Relaxed structures from a DFT study of interstitial Ca at the 90° Shockley partial in Si (Fd-3m)

They can include metastable forms and reference structures, such as a clean host or a free molecule. Learned potentials proposed many of the starting structures, and made any amorphous part.

The defect in the dipole's cell (CaSi576, charge -2), relaxed in r2SCAN:
577
Lattice="18.8433 -18.9121 -0.0004 21.0148 18.9121 -0.0003 0 0 15.3992" pbc="T T T"
Si 16.466 -12.985 0.033
Si 23.089 -12.989 0.041
Si 18.678 -12.198 0.031
Si 25.26 -12.153 0.037
Si 11.927 -9.847 0.024
Si 7.475 -6.653 0.045
Si 9.702 -5.787 0.043
Si 30.738 3.385 0.048
Si 30.724 5.798 0.034
Si 32.951 6.669 0.037
Si 26.258 9.058 0.002
Si 28.493 9.862 0.026
Si 15.161 12.181 0.027
Si 21.753 12.213 0.031
Si 17.34 13.003 0.029
Si 23.969 13 0.042
Si 21.023 -16.15 0.085
Si 16.576 -15.343 0.066
Si 9.695 -3.372 0.064
Si 31.776 -2.867 0.105
Si 5.07 -2.748 0.099
Si 37.993 -0.387 0.133
Si 35.385 2.764 0.07
Si 8.656 2.899 0.127
Si 4.354 3.571 0.092
Si 17.241 15.354 0.074
Si 23.873 15.359 0.079
Si 19.421 16.162 0.078
Si 4.748 -0.391 0.245
Si 2.494 0.404 0.166
Si 35.757 0.415 0.165
Si 31.366 -0.581 0.49
Si 9.097 0.62 0.529
Si 11.362 0.626 1.432
Si 29.109 -0.589 1.556
Si 15.737 -0.401 1.697
Si 24.652 0.393 1.743
Si 26.417 -3.569 1.83
Si 13.141 -3.477 1.824
Si 19.874 -3.542 1.837
Si 28.635 -2.876 1.817
Si 15.434 -2.744 1.823
Si 22.105 -2.734 1.833
Si 22.391 -0.387 1.781
Si 17.99 0.397 1.764
Si 18.291 2.744 1.823
Si 24.953 2.736 1.84
Si 11.784 2.909 1.786
Si 27.244 3.488 1.798
Si 13.999 3.594 1.808
Si 20.523 3.554 1.84
Si 14.059 5.934 1.847
Si 15.292 -9.834 1.921
Si 21.943 -9.84 1.918
Si 28.518 -9.795 1.87
Si 17.52 -9.052 1.914
Si 24.138 -9.03 1.912
Si 30.731 -6.783 1.867
Si 17.544 -6.692 1.876
Si 24.15 -6.685 1.877
Si 13.076 -5.854 1.876
Si 19.771 -5.899 1.871
Si 26.356 -5.91 1.859
Si 20.637 5.911 1.873
Si 27.345 5.868 1.89
Si 29.599 6.642 1.943
Si 16.264 6.708 1.869
Si 22.869 6.704 1.884
Si 9.691 6.801 1.863
Si 16.28 9.053 1.905
Si 22.902 9.066 1.918
Si 11.903 9.812 1.869
Si 25.133 9.848 1.931
Si 18.479 9.856 1.915
Si 17.722 -16.14 1.994
Si 19.913 -15.346 2.001
Si 13.107 -13.006 1.96
Si 19.794 -12.99 1.961
Si 15.329 -12.201 1.952
Si 21.989 -12.194 1.959
Si 10.813 -9.021 1.951
Si 10.823 -6.62 1.955
Si 32.908 -5.962 1.959
Si 6.319 -5.884 1.976
Si 32.841 -3.629 2.026
Si 6.247 -3.512 2.013
Si 34.987 -2.756 2.004
Si 8.467 -2.648 2.025
Si 32.012 2.656 1.972
Si 5.447 2.769 2.03
Si 34.212 3.54 1.981
Si 7.575 3.662 2.038
Si 7.512 5.993 1.968
Si 29.61 9.041 1.95
Si 18.439 12.21 1.951
Si 25.108 12.219 1.963
Si 20.638 13.004 1.961
Si 20.537 15.36 1.998
Si 22.735 16.152 2.011
Si 1.43 -0.398 2.086
Si 34.717 -0.396 2.096
Si 39.045 0.413 2.066
Si 5.812 0.421 2.197
Si 32.485 0.336 2.291
Si 8.09 -0.31 2.386
Si 12.377 -0.307 3.425
Si 28.011 0.262 3.532
Si 14.668 0.404 3.598
Si 29.64 -3.747 3.749
Si 25.385 -2.742 3.747
Si 12.021 -2.648 3.741
Si 19.061 -0.404 3.695
Si 25.706 -0.394 3.669
Si 21.303 0.411 3.701
Si 15.007 2.746 3.724
Si 28.364 2.684 3.706
Si 10.782 3.759 3.736
Si 18.632 -9.84 3.843
Si 25.219 -9.824 3.841
Si 14.169 -9.04 3.843
Si 20.844 -9.048 3.838
Si 27.416 -9.046 3.797
Si 14.19 -6.665 3.805
Si 20.861 -6.691 3.801
Si 27.407 -6.726 3.786
Si 29.632 -6.052 3.782
Si 16.438 -5.902 3.796
Si 23.072 -5.888 3.796
Si 16.534 -3.543 3.754
Si 23.166 -3.531 3.762
Si 18.787 -2.751 3.757
Si 21.607 2.757 3.761
Si 30.802 3.448 3.847
Si 17.228 3.541 3.751
Si 23.862 3.55 3.769
Si 17.331 5.898 3.789
Si 23.975 5.91 3.805
Si 10.785 6.065 3.777
Si 13.004 6.742 3.777
Si 19.545 6.702 3.802
Si 26.227 6.675 3.818
Si 13.001 9.063 3.797
Si 19.573 9.06 3.836
Si 15.197 9.845 3.835
Si 21.789 9.853 3.847
Si 21.018 -16.152 3.939
Si 16.594 -15.342 3.911
Si 16.467 -12.983 3.882
Si 23.086 -12.992 3.891
Si 18.679 -12.198 3.881
Si 25.258 -12.157 3.886
Si 11.934 -9.837 3.874
Si 7.476 -6.655 3.896
Si 9.703 -5.787 3.892
Si 9.696 -3.372 3.914
Si 31.749 -2.82 3.946
Si 35.408 2.764 3.901
Si 4.349 3.568 3.944
Si 30.736 5.839 3.878
Si 32.97 6.683 3.881
Si 26.26 9.056 3.852
Si 28.494 9.86 3.877
Si 15.159 12.181 3.878
Si 21.754 12.213 3.882
Si 17.338 13.004 3.881
Si 23.97 12.999 3.892
Si 17.243 15.357 3.92
Si 23.873 15.359 3.931
Si 19.423 16.162 3.929
Si 5.07 -2.748 3.95
Si 37.984 -0.389 3.999
Si 2.493 0.403 4.024
Si 35.743 0.41 4.023
Si 8.655 2.898 3.977
Si 4.747 -0.391 4.099
Si 31.306 -0.521 4.156
Si 9.098 0.619 4.378
Si 11.364 0.626 5.28
Si 28.74 -0.859 5.495
Si 15.741 -0.401 5.547
Si 22.35 -0.387 5.631
Si 17.992 0.394 5.615
Si 24.589 0.404 5.585
Si 11.785 2.909 5.635
Si 28.517 -9.793 5.721
Si 30.726 -6.782 5.72
Si 17.544 -6.689 5.727
Si 24.108 -6.73 5.728
Si 26.306 -5.982 5.711
Si 13.077 -5.854 5.727
Si 19.77 -5.9 5.723
Si 26.316 -3.662 5.683
Si 13.142 -3.477 5.673
Si 19.869 -3.544 5.688
Si 28.54 -3.105 5.685
Si 15.435 -2.743 5.673
Si 22.096 -2.737 5.683
Si 18.291 2.741 5.673
Si 24.949 2.738 5.692
Si 27.244 3.485 5.694
Si 14.001 3.593 5.656
Si 20.523 3.551 5.689
Si 14.06 5.933 5.696
Si 20.638 5.909 5.722
Si 27.342 5.863 5.742
Si 16.265 6.707 5.718
Si 22.868 6.703 5.733
Si 9.69 6.802 5.714
Si 11.902 9.813 5.721
Si 13.122 -12.97 5.818
Si 19.784 -13 5.814
Si 15.344 -12.184 5.805
Si 21.979 -12.209 5.81
Si 21.925 -9.86 5.77
Si 15.298 -9.822 5.773
Si 24.117 -9.063 5.763
Si 10.813 -9.022 5.802
Si 17.525 -9.048 5.765
Si 10.824 -6.621 5.806
Si 32.9 -5.952 5.801
Si 6.32 -5.885 5.826
Si 32.83 -3.614 5.848
Ca 29.835 1.443 5.766
Si 34.338 3.589 5.845
Si 7.511 5.994 5.819
Si 29.596 6.636 5.799
Si 29.611 9.038 5.802
Si 16.28 9.053 5.755
Si 22.902 9.065 5.767
Si 25.134 9.849 5.779
Si 18.478 9.857 5.765
Si 18.437 12.212 5.802
Si 25.109 12.219 5.812
Si 20.637 13.004 5.811
Si 17.707 -16.145 5.856
Si 19.901 -15.353 5.857
Si 6.248 -3.513 5.863
Si 34.98 -2.762 5.85
Si 8.469 -2.648 5.875
Si 1.423 -0.399 5.943
Si 39.033 0.409 5.93
Si 5.447 2.769 5.881
Si 32.158 2.788 5.86
Si 7.575 3.663 5.888
Si 20.534 15.36 5.851
Si 22.733 16.151 5.862
Si 34.675 -0.406 5.96
Si 5.814 0.422 6.049
Si 32.435 0.333 6.06
Si 8.093 -0.309 6.237
Si 12.38 -0.307 7.275
Si 27.764 0.229 7.446
Si 14.669 0.403 7.447
Si 25.54 -0.423 7.535
Si 27.401 -6.736 7.64
Si 29.629 -6.076 7.648
Si 16.436 -5.903 7.648
Si 29.629 -3.777 7.638
Si 23.138 -3.55 7.62
Si 16.533 -3.544 7.606
Si 18.785 -2.752 7.61
Si 25.35 -2.774 7.608
Si 12.022 -2.647 7.591
Si 19.055 -0.403 7.552
Si 21.294 0.412 7.567
Si 15.008 2.746 7.573
Si 21.603 2.757 7.614
Si 17.228 3.539 7.601
Si 23.858 3.554 7.62
Si 10.783 3.759 7.585
Si 17.331 5.897 7.639
Si 10.785 6.064 7.626
Si 13.005 6.741 7.625
Si 13.002 9.061 7.646
Si 16.461 -12.986 7.74
Si 23.084 -12.994 7.742
Si 18.674 -12.203 7.735
Si 25.256 -12.161 7.739
Si 11.929 -9.843 7.725
Si 18.627 -9.845 7.697
Si 25.215 -9.828 7.693
Si 20.838 -9.055 7.691
Si 27.413 -9.054 7.651
Si 14.164 -9.045 7.695
Si 7.477 -6.655 7.745
Si 14.187 -6.668 7.657
Si 20.851 -6.7 7.656
Si 23.059 -5.903 7.651
Si 9.703 -5.788 7.742
Si 28.258 2.649 7.702
Si 30.718 5.822 7.737
Si 23.972 5.913 7.655
Si 19.546 6.701 7.651
Si 26.223 6.681 7.667
Si 32.956 6.673 7.742
Si 19.574 9.059 7.685
Si 26.259 9.059 7.7
Si 15.195 9.849 7.681
Si 21.789 9.853 7.696
Si 28.495 9.86 7.727
Si 15.154 12.188 7.72
Si 21.754 12.212 7.731
Si 17.333 13.008 7.73
Si 23.97 12.998 7.741
Si 21.017 -16.153 7.791
Si 16.585 -15.345 7.783
Si 9.697 -3.372 7.763
Si 31.735 -2.831 7.768
Si 5.07 -2.748 7.8
Si 35.397 2.761 7.809
Si 8.656 2.899 7.826
Si 30.761 3.422 7.778
Si 4.348 3.567 7.795
Si 17.233 15.362 7.775
Si 23.873 15.358 7.781
Si 19.415 16.162 7.781
Si 4.747 -0.392 7.949
Si 37.952 -0.391 7.855
Si 2.492 0.402 7.875
Si 35.69 0.4 7.899
Si 31.234 -0.538 8.054
Si 9.101 0.62 8.227
Si 11.366 0.626 9.129
Si 28.993 -0.605 9.204
Si 15.738 -0.402 9.4
Si 26.396 -3.59 9.533
Si 13.141 -3.478 9.524
Si 19.86 -3.55 9.543
Si 28.611 -2.898 9.52
Si 15.434 -2.744 9.524
Si 22.085 -2.742 9.543
Si 22.327 -0.392 9.507
Si 17.989 0.396 9.472
Si 24.555 0.407 9.482
Si 18.29 2.743 9.524
Si 11.786 2.909 9.485
Si 14.001 3.594 9.506
Si 20.521 3.553 9.541
Si 14.06 5.934 9.546
Si 15.285 -9.841 9.625
Si 21.937 -9.846 9.621
Si 28.517 -9.799 9.573
Si 17.513 -9.059 9.617
Si 24.132 -9.038 9.614
Si 30.729 -6.798 9.577
Si 17.536 -6.698 9.579
Si 24.139 -6.696 9.579
Si 32.896 -5.952 9.645
Si 13.075 -5.856 9.578
Si 19.763 -5.906 9.576
Si 26.345 -5.928 9.562
Si 24.926 2.745 9.553
Si 27.211 3.512 9.616
Si 20.637 5.91 9.573
Si 27.332 5.884 9.595
Si 16.265 6.708 9.566
Si 22.868 6.704 9.584
Si 9.691 6.798 9.564
Si 16.279 9.055 9.601
Si 22.903 9.066 9.617
Si 11.904 9.801 9.575
Si 25.133 9.849 9.63
Si 18.478 9.858 9.613
Si 18.435 12.213 9.649
Si 17.714 -16.143 9.714
Si 19.908 -15.349 9.711
Si 13.091 -13.016 9.672
Si 19.79 -12.994 9.666
Si 15.317 -12.21 9.658
Si 21.986 -12.199 9.662
Si 10.811 -9.023 9.653
Si 10.823 -6.622 9.655
Si 6.321 -5.885 9.675
Si 32.82 -3.611 9.69
Si 6.249 -3.513 9.712
Si 34.967 -2.751 9.703
Si 8.469 -2.648 9.724
Si 31.967 2.657 9.72
Si 5.449 2.768 9.73
Si 34.185 3.527 9.704
Si 7.577 3.661 9.739
Si 7.512 5.992 9.669
Si 29.592 6.636 9.659
Si 29.609 9.037 9.654
Si 25.11 12.219 9.661
Si 20.636 13.004 9.66
Si 20.532 15.36 9.699
Si 22.732 16.15 9.711
Si 1.419 -0.401 9.79
Si 34.587 -0.404 9.834
Si 39.025 0.408 9.776
Si 5.819 0.421 9.896
Si 32.281 0.3 9.968
Si 8.096 -0.31 10.084
Si 12.377 -0.306 11.124
Si 27.989 0.308 11.195
Si 25.7 -0.392 11.344
Si 14.666 0.404 11.299
Si 25.388 -2.738 11.449
Si 12.021 -2.648 11.44
Si 19.049 -0.404 11.412
Si 21.285 0.412 11.434
Si 15.007 2.746 11.424
Si 10.784 3.758 11.436
Si 18.629 -9.844 11.546
Si 25.22 -9.822 11.542
Si 14.159 -9.051 11.545
Si 20.842 -9.049 11.54
Si 27.417 -9.047 11.5
Si 14.185 -6.672 11.507
Si 20.863 -6.691 11.504
Si 27.41 -6.727 11.488
Si 29.63 -6.05 11.486
Si 16.432 -5.906 11.499
Si 23.075 -5.886 11.499
Si 29.63 -3.745 11.458
Si 16.53 -3.546 11.458
Si 23.168 -3.53 11.466
Si 18.781 -2.753 11.464
Si 28.386 2.644 11.477
Si 21.596 2.759 11.469
Si 17.226 3.542 11.451
Si 23.848 3.556 11.483
Si 17.33 5.899 11.488
Si 23.97 5.914 11.509
Si 10.786 6.063 11.477
Si 13.006 6.738 11.478
Si 19.545 6.702 11.501
Si 26.221 6.686 11.526
Si 13.003 9.059 11.501
Si 19.573 9.061 11.534
Si 15.195 9.849 11.528
Si 21.789 9.853 11.546
Si 21.024 -16.151 11.64
Si 16.562 -15.349 11.624
Si 16.457 -12.99 11.587
Si 23.088 -12.99 11.592
Si 18.671 -12.202 11.583
Si 25.26 -12.155 11.588
Si 11.923 -9.851 11.576
Si 7.475 -6.655 11.596
Si 9.703 -5.787 11.592
Si 9.697 -3.372 11.613
Si 5.07 -2.748 11.648
Si 35.365 2.757 11.635
Si 30.722 3.38 11.604
Si 4.354 3.57 11.645
Si 30.716 5.795 11.589
Si 32.944 6.665 11.591
Si 26.257 9.063 11.554
Si 28.494 9.861 11.579
Si 15.155 12.187 11.566
Si 21.754 12.212 11.58
Si 17.334 13.008 11.578
Si 23.97 12.998 11.59
Si 17.23 15.361 11.621
Si 23.874 15.357 11.629
Si 19.412 16.163 11.628
Si 31.758 -2.873 11.65
Si 37.943 -0.391 11.698
Si 2.501 0.404 11.716
Si 35.678 0.398 11.738
Si 8.657 2.898 11.676
Si 4.753 -0.392 11.794
Si 31.306 -0.592 12.014
Si 9.099 0.62 12.077
Si 29.058 -0.602 13.036
Si 11.364 0.626 12.979
Si 15.733 -0.401 13.252
Si 22.39 -0.387 13.339
Si 17.981 0.397 13.325
Si 24.652 0.405 13.298
Si 11.785 2.909 13.335
Si 28.519 -9.793 13.422
Si 30.728 -6.778 13.421
Si 17.542 -6.695 13.427
Si 24.15 -6.686 13.427
Si 13.074 -5.856 13.427
Si 19.771 -5.901 13.424
Si 26.356 -5.914 13.408
Si 26.414 -3.574 13.377
Si 13.139 -3.478 13.374
Si 19.874 -3.544 13.39
Si 28.633 -2.888 13.36
Si 15.432 -2.744 13.375
Si 22.105 -2.733 13.387
Si 18.285 2.744 13.376
Si 24.968 2.749 13.391
Si 27.265 3.483 13.401
Si 14.001 3.593 13.357
Si 20.517 3.555 13.394
Si 14.061 5.932 13.397
Si 20.635 5.912 13.424
Si 27.341 5.862 13.441
Si 16.264 6.71 13.416
Si 22.866 6.705 13.437
Si 9.692 6.802 13.414
Si 11.902 9.816 13.422
Si 17.712 -16.141 13.55
Si 13.092 -13.017 13.517
Si 19.793 -12.991 13.512
Si 15.318 -12.21 13.506
Si 21.989 -12.194 13.509
Si 15.286 -9.841 13.473
Si 21.942 -9.84 13.469
Si 17.516 -9.056 13.465
Si 10.809 -9.023 13.502
Si 24.137 -9.031 13.462
Si 10.822 -6.622 13.505
Si 32.909 -5.969 13.503
Si 6.319 -5.884 13.525
Si 34.183 3.524 13.545
Si 7.513 5.995 13.519
Si 29.596 6.633 13.503
Si 29.609 9.034 13.503
Si 16.279 9.057 13.451
Si 22.901 9.067 13.469
Si 18.479 9.857 13.462
Si 25.132 9.852 13.482
Si 18.437 12.211 13.497
Si 25.108 12.221 13.512
Si 20.637 13.004 13.508
Si 20.533 15.359 13.546
Si 19.906 -15.346 13.553
Si 32.847 -3.638 13.563
Si 6.248 -3.512 13.561
Si 34.983 -2.754 13.559
Si 8.469 -2.648 13.574
Si 1.43 -0.399 13.627
Si 39.044 0.413 13.604
Si 31.961 2.655 13.554
Si 5.452 2.77 13.579
Si 7.579 3.664 13.588
Si 22.733 16.151 13.558
Si 34.633 -0.403 13.696
Si 5.817 0.422 13.746
Si 8.094 -0.31 13.935
Si 32.347 0.315 13.877
Si 12.374 -0.306 14.976
Si 28.063 0.295 15.068
Si 14.662 0.403 15.15
Si 19.066 -0.401 15.249
Si 25.749 -0.392 15.197
Si 27.419 -9.039 15.349
Si 27.415 -6.717 15.337
Si 29.634 -6.034 15.336
Si 16.436 -5.903 15.346
Si 23.081 -5.881 15.347
Si 29.64 -3.725 15.31
Si 16.535 -3.543 15.305
Si 23.18 -3.525 15.313
Si 18.787 -2.75 15.308
Si 25.402 -2.732 15.296
Si 12.019 -2.647 15.291
Si 21.313 0.411 15.263
Si 28.409 2.644 15.302
Si 15.005 2.746 15.275
Si 21.605 2.758 15.313
Si 17.223 3.543 15.302
Si 23.863 3.55 15.317
Si 10.783 3.758 15.286
Si 17.329 5.9 15.338
Si 10.786 6.064 15.326
Si 13.005 6.741 15.325
Si 13.003 9.062 15.346
Si 18.634 -9.839 15.394
Si 25.223 -9.818 15.391
Si 14.162 -9.047 15.393
Si 20.847 -9.044 15.388
Si 14.187 -6.669 15.356
Si 20.869 -6.687 15.352
Si 23.975 5.911 15.356
Si 19.544 6.703 15.352
Si 26.226 6.678 15.367
Si 19.572 9.061 15.385
Si 15.198 9.845 15.383
Si 21.788 9.854 15.397
